Computed values

With PBE+U, we obtain for Fe3MnO16P4 in Pm, #6 an a of 4.876 Å, a cell parameter along the b axis of 5.930 Å, a lattice parameter c of 9.930 Å and a β (conventional cell) of 90.50 deg.